Computed values

1. titanium monosilicide in Cmmm, No. 65, (100) face, 5.4 Å film: DFT-PBEsol work function 3.9 eV
2. D0a TaNi3, (100) face, 4.3 Å film: DFT-PBE work function 4.9 eV
3. MoTi in Pm-3m, (110) surface, 4.4 Å film: WC work function 4.1 eV
4. tantalum molybdenum nitride (TaMoN) in P4/nmm, No. 129, (100) face, 7.7 Å film: DFT-PBE work function 4.0 eV
5. gallium selenide, neutral gallium-on-selenium antisite in a sheet, 36-atom cell: DFT-PBEsol (remark: doubtful) work function 4.8 eV
6. hafnium tantalum selenide (HfTaSe4), isolated sheet: DFT (r2SCAN) work function 4.9 eV
7. Ni3Ga4 intermetallic in C2/m, No. 12, (001) face, 9.3 Å film: WC work function 4.5 eV
8. rock-salt HfN in Fm-3m, (001) surface, 6.7 Å film: PW91 work function 2.3 eV [experiment: HfN (Fm-3m): work function = 3.7 eV]
9. ZrGa3 intermetallic in I4/mmm, No. 139, (100) face, 3.9 Å film: DFT-PBE work function 3.9 eV
10. CaN2 in I4/mmm, (100) surface, 8.9 Å film: PBE+D4 work function 2.5 eV
11. Hg6SeTe5 in Cm, (010) surface, 20.5 Å film: DFT (LDA) work function 5.1 eV
12. vanadium rhenium silicide (VReSi4) in C2/m, No. 12, (100) face, 3.9 Å film: DFT-PBEsol work function 4.5 eV
13. lanthanum platinum germanide (LaPtGe) in I4_1md, No. 109, (110) face, 7.6 Å film: WC work function 3.6 eV
14. MnP-type palladium monogermanide in Pnma, No. 62, (001) face, 12.7 Å film: DFT (LDA) work function 4.8 eV
15. β-LiPb in Pm-3m, No. 221, (110) face, 17.6 Å film: DFT-PBEsol work function 3.7 eV
16. Ta5Nb intermetallic in P2/m, No. 10, (100) face, 11.4 Å film: DFT-PBE work function 4.0 eV
17. vanadium tin oxide (VSnO4) in Cmmm, No. 65, (100) face, 9.7 Å film: vdW-DF-C09 (remark: doubtful) work function 6.7 eV
18. lithium in Fm-3m, No. 225, (110) face, 6.1 Å film: DFT (LDA) work function 3.1 eV [experiment: Li (phase not stated): work function = 2.9 eV (polycrystal, not well substantiated, field emission)]
19. CrSi2-type HfSn2, (0001) face, 7.7 Å film: DFT-PBEsol work function 4.1 eV
20. alpha-tungsten disilicide, (001) face, 3.9 Å film: DFT-PBE work function 4.5 eV [experiment: WSi2 (I4/mmm): work function = 4.7 eV (300 K)]
21. hafnium palladium silicide (HfPdSi) in Pnma, No. 62, (010) face, 3.9 Å film: DFT-PBEsol work function 4.4 eV
22. W in Im-3m, (111) surface, 7.3 Å film: WC work function 4.4 eV [experiment: work function = 4.46 eV (single crystal, (111) face, field emission)]
23. zirconium, slab model of the (111) surface, about 10 Å thick: RPBE work function 4.1 eV
24. 3R-NbS2 in R3m, sheet, 1 layer: rev-vdW-DF2 work function 6.3 eV
25. hafnium tantalum silicide (HfTaSi) in Amm2, No. 38, (010) face, 5.3 Å film: DFT-PBEsol work function 4.0 eV
26. anti-CdI2-type dititanium oxide in P-3m1, No. 164, (10-10) face, 10.2 Å film: DFT-PBE work function 3.6 eV
27. CaF2-type cobalt disilicide, (110) face, 9.4 Å film: DFT (r2SCAN) work function 5.0 eV [experiment: CoSi2 (Fm-3m): work function = 4.55 eV (polycrystal)]
28. NbSi3C4 in R3m, (11-20) surface, 4.7 Å film: DFT (r2SCAN) work function 4.6 eV
29. titanium tribromide in R-3, No. 148, isolated sheet, 2 layers: DFT (LDA) work function 5.2 eV
30. vanadium molybdenum nitride (VMoN2) in P-6m2, No. 187, (11-20) face, 7.1 Å film: DFT-PBE work function 4.3 eV
31. aluminum, (111) face, 11.7 Å film: DFT-PBEsol work function 4.2 eV [experiment: work function = 4.3 eV (single crystal, (111) face)]
32. Ag2In intermetallic in R3m, No. 160, (11-20) face, 9.1 Å film: DFT (LDA) work function 4.4 eV